DFT results

Q: What does DFT (PBEsol) give for Ga3Al2BP6 in P3m1 (remark: doubtful)?
A: The static dielectric constant is 12.

Task: estimate the r2SCAN meta-GGA result for MoMgSrBaO₆ in #216.
Answer: static dielectric constant 28

Task: estimate the r2SCAN meta-GGA result for Ag₂RbCs₃P₂ in #6 (remark: doubtful).
Answer: static dielectric constant 12

Q: What does DFT (PBEsol) give for Sc₂CF₂ in #164?
A: The static dielectric constant is 25.

Task: estimate the r2SCAN meta-GGA result for NaLiCdI4 in P2/m.
Answer: static dielectric constant 10

Task: estimate the DFT (PBEsol) result for potassium hexafluorostannate(IV) in #162.
Answer: static dielectric constant 5

Q: What does DFT (PBEsol) give for NaIBr₆ in #148?
A: The static dielectric constant is 11.

Q: What does r²SCAN+D4 give for post-perovskite magnesium metasilicate (ε_[010] = +2%, uniaxial)?
A: The static dielectric constant is 15.
Experiment gives unstrained MgSiO3 (enstatite, Pbca) a static permittivity of 8.23.